Calculated properties

| Crystal | Space group | System | Theory | Remark | Result |
|---|---|---|---|---|---|
| CaHfN2 | Pmmn | - | BLYP | - | theoretical band gap 1.8 eV |
| Ru3Co2Rh3 | Pmm2 | at 5 GPa | GGA-PBEsol | - | theoretical band gap 0.0 eV |
| Fe3MnNi8 | C2/m | - | MACE-MPA-0 (machine-learned potential) | - | formation energy -0.1 eV/atom |
| Ba3FeSn2O9 | P-3m1 | +0.8% uniaxial strain along [11-20] | r²SCAN | - | density of states within about 0.4 eV of the Fermi level 0.113 states/eV per atom; spin polarisation near the Fermi level 80.82 %; largest spin moment on one atom 3.521 μB; energy relative to the unstrained cell 0.496 meV/atom; uniaxial stress, positive in tension 1.712 GPa |
| Hf2ZrTiN4 | C2/m | - | r²SCAN | - | volume 11 Å³/atom |
| Hf3O | R32 | - | GGA-PBEsol | doubtful | volume 17 Å³/atom |
| PdS5 | C2/m | - | PBEsol+DMFT | - | largest lasting moment of a d shell in the paramagnet 0.000 μB; largest instantaneous moment of a d shell 0.823 μB |
| Si2C3 | Imma | +0.8% biaxial strain in the (010) plane | HSE06+D3(BJ) | - | energy relative to the unstrained cell 2.942 meV/atom; mean in-plane stress, positive in tension 5.548 GPa |